First-principles data

[RPBE on rescaled r2SCAN geometries] aluminium (Al) (space group Fm-3m, cubic), B-O interstitial pair, 108-site cell, pair separation 5.19 Å, no common host neighbours, B with 6 and O with 4 Al neighbours (remark: not checked against measurements; takes r2SCAN's k-mesh correction, which is too large for this functional): binding energy (positive if they attract) = 0.025 eV
[HSE06+rVV10 on r2SCAN+rVV10 geometries] single Li atom on free-standing graphene with a V_C monovacancy, 6% biaxial tensile strain (remark: the same calculation in r2SCAN+rVV10 missed its lab check): binding energy (at its deepest site, against the free atom, positive if bound) = 3.42 eV, energy relative to the free atom (at the transition state for passing through) = -2.36 eV, energy relative to an adatom on the pristine sheet (at its deepest site) = -1.55 eV, energy relative to an adatom on the pristine sheet (at the transition state for passing through) = -0.49 eV
[HSE06+rVV10 on r2SCAN+rVV10 geometries] In single atom on defective free-standing 1H-WSe2 monolayer with a seven-atom vacancy (1 W + its 6 Se neighbours) (remark: the same calculation in r2SCAN+rVV10 missed its lab check; the empty opening is metastable): binding energy (at its deepest site, against the free atom, positive if bound) = 6.15 eV, energy relative to an adatom on the pristine sheet (at its deepest site) = -5.27 eV
[RPBE on rescaled r2SCAN geometries] elemental ruthenium (Ru) (space group P63/mmc, hexagonal), H–H interstitial–interstitial complex, 96-site cell, pair separation 5.16 Å, no common host neighbours, 6 Ru neighbours per H (remark: not checked against measurements): binding energy (positive if they attract) = -0.003 eV
[RPBE on r2SCAN+rVV10 geometries] one Sn atom on free-standing pristine monolayer GaS (remark: the same calculation in r2SCAN+rVV10 missed its lab check): binding energy (at its deepest site, against the free atom, positive if bound) = 0.36 eV, energy relative to the free atom (at the transition state for passing through) = 1.30 eV
[RPBE on r2SCAN+rVV10 geometries] one Ta atom on free-standing pristine monolayer 1H-MoSe2 (remark: the same calculation in r2SCAN+rVV10 missed its lab check; a lower state that displaces an atom of the sheet isn't counted): binding energy (at its deepest site, against the free atom, positive if bound) = 2.95 eV
[PBEsol on rescaled r2SCAN geometries] copper (Cu) (space group Fm-3m, cubic), Mo_Cu-C_i pair, supercell size: 108 sites (remark: not checked against measurements): binding energy (of the most stable configuration found, positive if they attract) = 1.230 eV
[rev-vdW-DF2 on r2SCAN+rVV10 geometries] one Co atom on freestanding single-layer graphene hosting a DV(555-777) defect (remark: the same calculation in r2SCAN+rVV10 missed its lab check): binding energy (at its deepest site, against the free atom, positive if bound) = 2.19 eV, energy relative to the free atom (at the transition state for passing through) = -0.50 eV, energy relative to an adatom on the pristine sheet (at its deepest site) = -1.41 eV, energy relative to an adatom on the pristine sheet (at the transition state for passing through) = 0.28 eV